Simulation summary

| Crystal | System | Theory | Remark | Result |
|---|---|---|---|---|
| a-Si3N4 with an areal density of 4.3 per nm² for NH2 and 4.3 per nm² for NH | acetic acid adsorbed, 1.16 nm² periodic slab model | transition-state theory on ωB97M-V//r²SCAN+rVV10 | not checked against measurements; one patch of a glass that a learned potential made; the slab has a lower form | Arrhenius activation energy for molecular desorption (250 °C) 0.87 eV; log10(k_des/s⁻¹) for molecular desorption at 150 °C 7.8; log10(k_des/s⁻¹) for molecular desorption at 250 °C 9.8; log10(k_des/s⁻¹) for molecular desorption at 350 °C 11.1; log10(k_des/s⁻¹) for molecular desorption at 450 °C 12.1 |
| amorphous SiO2 with 4.1×10¹⁴ OH/cm² | (2,4-dimethylpentadienyl)(ethylcyclopentadienyl)ruthenium adsorbed on a full inhibitor layer of trimethoxy(propyl)silane (bound by Si(nPr)(OMe)3 + H* → SiC5H13O2* + CH4O; 2.8 per nm²), less one molecule per cell,, 1.45 nm² periodic slab model | transition-state theory on ωB97M-V//r²SCAN+rVV10 | not checked against measurements; one patch of a glass that a learned potential made; the slab has a lower form; with estimated vibrations | Arrhenius activation energy for molecular desorption (250 °C) 0.95 eV; log10(k_des/s⁻¹) for molecular desorption at 150 °C 7.6; log10(k_des/s⁻¹) for molecular desorption at 250 °C 9.8; log10(k_des/s⁻¹) for molecular desorption at 350 °C 11.2 |
| bare Ru(0001) slab | Hf(NO3)4 adsorbed on a full inhibitor layer of (dimethylamino)trimethylsilane (bound by SiMe3(NMe2) → SiC5H14N* + ½ H2; 1.9 per nm²), less one molecule per cell,, 1.57 nm² periodic slab model | transition-state theory on r²SCAN+rVV10 | not checked against measurements; with estimated vibrations | Arrhenius activation energy for molecular desorption (250 °C) 2.59 eV; log10 of the prefactor of molecular desorption in s⁻¹ at 250 °C 18.8; log10(k_des/s⁻¹) for molecular desorption at 150 °C -12.1; log10(k_des/s⁻¹) for molecular desorption at 250 °C -6.1; log10(k_des/s⁻¹) for molecular desorption at 350 °C -2.1 |
| bare Mo(110) | MoO2Cl2 adsorbed on a full inhibitor layer of pyrrole (bound by pyrrole → C4H4N* + ½ H2; 4.6 per nm²), 1.54 nm² cell | transition-state theory on r²SCAN+rVV10 | not checked against measurements; the adsorbed precursor is ionized, so this holds only at about one per cell; with estimated vibrations | Arrhenius activation energy for molecular desorption (400 °C) 0.66 eV; log10 of the prefactor of molecular desorption in s⁻¹ at 400 °C 16.4; log10(k_des/s⁻¹) for molecular desorption at 250 °C 10.0; log10(k_des/s⁻¹) for molecular desorption at 400 °C 11.5; log10(k_des/s⁻¹) for molecular desorption at 550 °C 12.4 |
| amorphous HfO2 with 6.7×10¹⁴ OH/cm² | tetrakis(dimethylamido)hafnium adsorbed on a full inhibitor layer of acetylacetone (enol) (bound by Hacac + OH* → C5H7O2* + H2O; 3.3 per nm²), less one molecule per cell,, 1.19 nm² periodic slab model | transition-state theory on HSE06-D3(BJ)//r²SCAN+rVV10 | not checked against measurements; one patch of a glass that a learned potential made; with estimated vibrations | Arrhenius activation energy for molecular desorption (250 °C) 0.71 eV; log10(k_des/s⁻¹) for molecular desorption at 150 °C 10.7; log10(k_des/s⁻¹) for molecular desorption at 250 °C 12.3 |
| amorphous Al2O3 with 7.2×10¹⁴ OH/cm² | HfCl4 adsorbed on a full inhibitor layer of ethanol (bound by EtOH + OH* → C2H5O* + H2O; 5.4 per nm²), less one molecule per cell,, 1.11 nm² periodic slab model | transition-state theory on r²SCAN+rVV10 | not checked against measurements; one patch of a glass that a learned potential made; the slab has a lower form; with estimated vibrations | Arrhenius activation energy for molecular desorption (250 °C) 1.48 eV; log10 of the prefactor of molecular desorption in s⁻¹ at 250 °C 17.7; log10(k_des/s⁻¹) for molecular desorption at 150 °C 0.0; log10(k_des/s⁻¹) for molecular desorption at 250 °C 3.4; log10(k_des/s⁻¹) for molecular desorption at 350 °C 5.7 |
| pristine (100) surface of TiN | tricarbonyl(trimethylenemethane)ruthenium adsorbed on a full inhibitor layer of thiophene (bound by thiophene → C4H3S* + ½ H2; 3.9 per nm²), 1.78 nm² periodic slab model | transition-state theory on r²SCAN+rVV10 | not checked against measurements; with estimated vibrations | Arrhenius activation energy for molecular desorption (250 °C) 0.82 eV; log10 of the prefactor of molecular desorption in s⁻¹ at 250 °C 19.3; log10(k_des/s⁻¹) for molecular desorption at 150 °C 9.5; log10(k_des/s⁻¹) for molecular desorption at 250 °C 11.4; log10(k_des/s⁻¹) for molecular desorption at 350 °C 12.7 |
| bare W(110) slab | MoCl5 adsorbed on a full inhibitor layer of N,N-dimethylaniline (bound by PhNMe2 → C8H10N* + ½ H2; 2.0 per nm²), 1.48 nm² periodic slab model | transition-state theory on rev-vdW-DF2//r²SCAN+rVV10 | not checked against measurements; the adsorbed precursor is ionized, so this holds only at about one per cell; with estimated vibrations | Arrhenius activation energy for molecular desorption (400 °C) 2.08 eV; log10(k_des/s⁻¹) for molecular desorption at 250 °C -3.2; log10(k_des/s⁻¹) for molecular desorption at 400 °C 1.3; log10(k_des/s⁻¹) for molecular desorption at 550 °C 4.1 |
| bare Co(0001) slab | tetrakis(dimethylamido)hafnium adsorbed on a full inhibitor layer of aniline (bound by aniline → C6H6N* + ½ H2; 2.0 per nm²), less one molecule per cell,, 1.47 nm² periodic slab model | transition-state theory on rev-vdW-DF2//r²SCAN+rVV10 | not checked against measurements; it binds more strongly between the inhibitors; rates may be too high at low temperature; with estimated vibrations | Arrhenius activation energy for molecular desorption (250 °C) 0.94 eV; log10(k_des/s⁻¹) for molecular desorption at 150 °C 7.9; log10(k_des/s⁻¹) for molecular desorption at 250 °C 10.1; log10(k_des/s⁻¹) for molecular desorption at 350 °C 11.5 |
| bare Cu(111) slab | diethyl disulfide adsorbed, 0.88 nm² periodic slab model | transition-state theory on rev-vdW-DF2//r²SCAN+rVV10 | this method missed its lab check on desorption; crowded by its periodic images | Arrhenius activation energy for molecular desorption (250 °C) 1.04 eV; log10(k_des/s⁻¹) for molecular desorption at 150 °C 4.7; log10(k_des/s⁻¹) for molecular desorption at 250 °C 7.1; log10(k_des/s⁻¹) for molecular desorption at 350 °C 8.7; log10(k_des/s⁻¹) for molecular desorption at 450 °C 9.8 |
| amorphous MoO3 with 4.1 × 10¹⁴ OH/cm² (model of Mo native oxide) | (dimethylamino)trimethylsilane adsorbed, 1.46 nm² periodic slab model | transition-state theory on r²SCAN+rVV10 | not checked against measurements; a lower, reacted state exists; an electron probably moves on adsorption; one patch of a glass that a learned potential made; the adsorbed molecule is an ion | Arrhenius activation energy for molecular desorption (250 °C) 0.81 eV; log10 of the prefactor of molecular desorption in s⁻¹ at 250 °C 17.6; log10(k_des/s⁻¹) for molecular desorption at 150 °C 8.0; log10(k_des/s⁻¹) for molecular desorption at 250 °C 9.8; log10(k_des/s⁻¹) for molecular desorption at 350 °C 11.1; log10(k_des/s⁻¹) for molecular desorption at 450 °C 11.9 |
| hydroxylated m-ZrO2(-111) with 4.5 × 10¹⁴ bridging OH/cm² | bis(ethylcyclopentadienyl)ruthenium adsorbed on a full inhibitor layer of ethanol (bound by EtOH + OH* → C2H5O* + H2O; 4.5 per nm²), less one molecule per cell,, 1.33 nm² periodic slab model | transition-state theory on rev-vdW-DF2//r²SCAN+rVV10 | not checked against measurements; with estimated vibrations | Arrhenius activation energy for molecular desorption (250 °C) 0.62 eV; log10(k_des/s⁻¹) for molecular desorption at 150 °C 10.8; log10(k_des/s⁻¹) for molecular desorption at 250 °C 12.3 |